Calculated properties

* orthorhombic Rh$_2$O$_3$(010)/orthorhombic Gd$_3$GaO$_6$(110) heterojunction: r2SCAN+rVV10 with HSE06 band edges (remark: 4f levels left out) valence offset (film less substrate) 0.26 eV, conduction offset (film less substrate) -2.50 eV
* trigonal PtS$_2$(0001)/trigonal Li$_2$CeN$_2$(0001) heterojunction: r2SCAN+rVV10 with HSE06 band edges valence offset (film less substrate) -0.37 eV, conduction offset (film less substrate) -1.85 eV
* cubic FeRh(110)/cubic MgAl$_2$O$_4$(110) stack: r2SCAN+rVV10 shortest distance across 1.85 Å, interface dipole 0.43 eV
* SiO$_2$(amorphous)/HfO$_2$(largely crystalline) with a layer of 75% La–25% Lu mixed oxide: DFT (r2SCAN) (remark: a learned potential made the glass) threshold shift -0.518 V, added thickness 2.820 Å, energy per cation from its crystalline oxide -0.370 eV